First-principles data

C3H3N7O3 (#2)
functional: r2SCAN+rVV10
mean Bader atomic volume of carbon: 6.5 Å3
mean Bader atomic volume of hydrogen: 4.6 Å3
mean Bader atomic volume of oxygen: 14.8 Å3
mean Bader atomic volume of nitrogen: 12.6 Å3

PdCo4Sc5 (#123)
functional: r2SCAN
net magnetization: 0.13 μ_B/atom

MnK3BrF6 (#127)
functional: r2SCAN+U
average QTAIM charge of K: 0.89 e
average QTAIM charge of Mn: 2.26 e
average QTAIM charge of Br: -0.78 e
average QTAIM charge of F: -0.69 e

Pt4Rh3 (#71)
functional: r2SCAN
mean Bader atomic volume of rhodium: 13.5 Å3
mean Bader atomic volume of platinum: 15.6 Å3